Computed values

[HSE06] Y2Ir3PdGa4 (P-4m2): near-Fermi-level density of states (DOS, window half-width ≈ 0.4 eV) = 0.433 states/eV per atom
[HSE06] Nb2Cr3Si (P63/mmc), Ta replacing Nb (Ta_Nb), 8.33% Ta-doped: near-Fermi-level density of states (DOS, window half-width ≈ 0.4 eV) = 0.314 states/eV per atom
[r2SCAN] B2 MnPd (Pm-3m), Ag replacing Mn (Ag_Mn), 6.25% Ag-doped (remark: not the ground state): near-Fermi-level density of states (DOS, window half-width ≈ 0.4 eV) = 0.425 states/eV per atom, spin polarization near EF = -32.81 %, total magnetic moment per cell = 69.43 μ_B, largest local magnetic moment (spin contribution) = 4.284 μ_B
[HISS] Mg2Sc3Hf (P4/mmm), In replacing Mg (In_Mg), 1/8 substitution: near-Fermi-level density of states (DOS, window half-width ≈ 0.4 eV) = 0.633 states/eV per atom
[HSE06] Ta4PdIr11 (Ama2), distant dopant pair: near-Fermi-level density of states (DOS, window half-width ≈ 0.4 eV) = 0.271 states/eV per atom
[r2SCAN+D3(BJ)-ATM] Ca3Mg2Al (Cmmm): near-Fermi-level density of states (DOS, window half-width ≈ 0.4 eV) = 0.669 states/eV per atom
[r2SCAN+SOC] Ba2SrZn (P4/mmm): near-Fermi-level density of states (DOS, window half-width ≈ 0.4 eV) = 1.042 states/eV per atom
[AM05] Mg2Pt6B (Fm-3m), neutral Mg antisite on the Pt site (Mg_Pt), 36-atom simulation cell: near-Fermi-level density of states (DOS, window half-width ≈ 0.4 eV) = 0.343 states/eV per atom
[PBEsol+U] AlB2-type zirconium diboride (P6/mmm), Gd replacing Zr (Gd_Zr), 1/8 substitution: near-Fermi-level density of states (DOS, window half-width ≈ 0.4 eV) = 0.109 states/eV per atom, spin polarization near EF = -3.43 %, total magnetic moment per cell = 7.09 μ_B, largest local magnetic moment (spin contribution) = 6.874 μ_B
[WC] Sc2PtPd (Fm-3m), neutral Pd antisite on the Pt site (Pd_Pt), 32-atom simulation cell: near-Fermi-level density of states (DOS, window half-width ≈ 0.4 eV) = 0.688 states/eV per atom
[PBEsol] MgAu6 (P4/mmm), neutral Mg vacancy (V_Mg), 28-atom simulation cell: near-Fermi-level density of states (DOS, window half-width ≈ 0.4 eV) = 0.263 states/eV per atom
[PBEsol] rock-salt zirconium mononitride, vanadium replacing Zr, 3.7% V-doped: near-Fermi-level density of states (DOS, window half-width ≈ 0.4 eV) = 0.326 states/eV per atom, spin polarization near EF = 3.01 %, total magnetic moment per cell = 1.089 μ_B, largest local magnetic moment (spin contribution) = 1.067 μ_B
[AM05] Co2NiAgAl4 (Cmmm): near-Fermi-level density of states (DOS, window half-width ≈ 0.4 eV) = 0.483 states/eV per atom
[HSEsol] La4GeP2 (Cmcm): near-Fermi-level density of states (DOS, window half-width ≈ 0.4 eV) = 0.551 states/eV per atom
[HSE06] Ag2Cu (P3m1), Zn replacing Ag (Zn_Ag) (site 3 of 6), 1/24 substitution: near-Fermi-level density of states (DOS, window half-width ≈ 0.4 eV) = 0.227 states/eV per atom
[HISS] ScNiZn4 (Pmma), W replacing Sc (W_Sc), 1/4 substitution: near-Fermi-level density of states (DOS, window half-width ≈ 0.4 eV) = 0.286 states/eV per atom